First-principles data

DFT (PBE) run on Heusler LiPd2Si finished: formation energy from the elements = -0.7 eV per atom
r²SCAN+rVV10 run on Tl2SiAs2 (C2/c) finished: formation energy from the elements = 0.0 eV per atom
r²SCAN+U run on NaCrO2 (R3m) finished: formation energy from the elements = -2.2 eV per atom [measured: NaCrO2 (R-3m): formation enthalpy = -875.3 kJ/mol, or -2.268 eV/atom (298 K)]
r2SCAN meta-GGA run on ThUBiN (P4/nmm) finished: formation energy from the elements = -1.1 eV per atom
r2SCAN meta-GGA run on Ti3Pt4Sb4 (I-42m) finished: formation energy from the elements = -0.9 eV per atom
DFT (PBE) run on La2Cu2Pb (P4/mbm) finished: formation energy from the elements = -0.4 eV per atom
r²SCAN+rVV10 run on FeCoPt2 (Pmmn) finished: formation energy from the elements = -0.3 eV per atom
r2SCAN meta-GGA run on CrMn (Fd-3m) finished: formation energy from the elements = 0.0 eV per atom
r²SCAN+U run on CoPd2F6 (P4_2/mnm) finished: formation energy from the elements = -1.7 eV per atom
DFT (PBE) run on PtSbP (P2_13) finished: formation energy from the elements = -0.5 eV per atom
HSE06 hybrid DFT run on CaTaO2N (I212121) finished: formation energy from the elements = -2.5 eV per atom
r²SCAN+D4 run on As2TeSe2 (P1) finished: formation energy from the elements = 0.0 eV per atom